First-principles data

PBEsol on HSE06 geometries gives Ti substituting for Zr neighboring F at an interstitial site (Ti_Zr–Fᵢ) in baddeleyite (O₂Zr) (charge -2, spin 1/2, about C1 symmetry, nucleus: Zr with 7 O at 2.08 to 2.25 Å, 3.39 Å from the atom with the most spin) a spin density integrated over the atom's Voronoi cell of 0.014 electrons.
r²SCAN on HSE06 geometries predicts that Ba on Hf's site next to Ti on Hf's site in monoclinic HfO2 (space group P21/c) (charge -3, spin 1/2, about C1 symmetry, nucleus: Ti with 6 O at 1.83 to 2.24 Å, part of the defect and with the most spin) has a spin density integrated over the atom's Voronoi cell of 0.884 electrons.
HSE06 predicts that interstitial Si in 3C-SiC (space group F-43m) (3C polytype, charge +2, spin 1, about C3v symmetry, nucleus: Si with 4 C at 1.81 to 2.00 Å and 1 Si at 2.40 Å, 2.4 Å from the atom with the most spin, mean of 3 alike) (remark: the ground state is unsure; the cell is far too small for this state) has a spin density integrated over the atom's Voronoi cell of 0.045 electrons, a spin-up minus spin-down s occupation in the atom's PAW sphere of 0.001 electrons, a site-projected net spin of p character (PAW sphere) of 0.011 electrons and an atomic d spin population ρd (PAW sphere) of 0.005 electrons.
HSE06 gives a Se substitutional neighboring Ni at an interstitial site (Se_Si–Niᵢ) in Si (charge +1, spin 1/2, about Cs symmetry, nucleus: Si with 1 Ni at 2.31 Å, 3 Si at 2.34 to 2.36 Å and 1 Se at 2.68 Å, 4.21 Å from the atom with the most spin, mean of 2 alike) (remark: probably depends on the cell's size) a spin density integrated over the atom's Voronoi cell of 0.086 electrons, a spin-up minus spin-down s occupation in the atom's PAW sphere of 0.002 electrons and a site-projected net spin of p character (PAW sphere) of 0.032 electrons.